- a free-standing (100) film of 8 cation layers cut from tetragonal (P42/nmc) ZrO2, indexed on a 3.6 × 3.6 × 5.2 Å cell, with 3 × (O added as a peroxide) on each face per 37 Å² cell: r2SCAN+rVV10 (remark: not checked against measurements; it may have no barrier to the lower form; only metastable) mean cation–O bond length for 3-coordinate O on the lower-vacuum-level side 2.08 Å, average net charge from Bader partitioning for oxygen bonded to 3 cations at the surface with the lower vacuum energy level -1.29 e, mean bond length of peroxide O bound to 1 cation (at the face with the lower vacuum level) 2.04 Å, mean Bader charge of peroxide O bound to 1 cation (at the face with the lower vacuum level) -0.56 e, mean bond length of peroxide O bound to 2 cations (at the face with the lower vacuum level) 2.21 Å, mean Bader charge of peroxide O bound to 2 cations (at the face with the lower vacuum level) -0.66 e